Crystal & Symmetry & Case & Method & Remark & Result \\
\hline
Ta2MoGe2Si4 & C2 & - & hybrid DFT (HSE06) & - & density of states within about 0.2 eV of the Fermi energy 0.220 states/eV per atom \\
tetragonal CeNi$_2$Si$_2$ & I4/mmm & neutral missing Ce atom, 25-atom supercell, elemental reference states & r²SCAN+rVV10 & - & E$_f$ 5.1 eV \\
monoclinic Ba$_4$ZnHgO$_6$ & Cc & - & vdW-DF2 & doubtful: it includes the strain energy of another functional's geometry & ΔE$_f$ -2.3 eV per atom \\
monoclinic CaLa$_3$Ti$_4$O$_{12}$ & Pm & neutral missing O atom (site 1 of 8), 40-atom supercell, elemental reference states & DFT (PBEsol) & - & E$_f$ 6.2 eV \\
Cu2GeTe3 & Cm & Pb substituting for Ge, 1 in 5 & hybrid DFT (HSE06) & doubtful: it includes the strain energy of another functional's geometry & substitution energy 0.1 eV \\
InSbO3 & - & Ge substituting for In in a sheet, 1 in 6 & DFT (r2SCAN) & - & electron affinity (EA) 2.8 eV \\
ZrPtSe2Te2 & Cm & sheet, 1 layer & rev-vdW-DF2 & doubtful & ionization potential 5.0 eV \\
hexagonal La$_3$AuAl$_3$Si$_2$ (10$\bar{1}$0) & P$\bar{6}$2m & film 6.2 angstroms in thickness & DFT (PBEsol) & - & workfunction 2.6 eV \\
GaNbO4 & Pnc2 & - & optPBE-vdW & - & calculated lowest direct band-gap energy E$_{dir}$ 3.344 eV \\
tetragonal Na$_2$NiH$_4$ & I4/mmm & Pd atom occupying a Ni lattice site, site fraction 1/9 & DFT (r2SCAN) & - & density of states within about 0.4 eV of the Fermi energy 0.150 states/eV per atom \\
orthorhombic InGa$_3$PBi$_3$ & Amm2 & - & DFT (r2SCAN) & - & mean atomic volume 30 A^3/atom \\
tetragonal MgZr$_2$As$_2$ (101) & P4/mbm & film 12.8 angstroms in thickness & HSE03 & - & workfunction 3.7 eV \\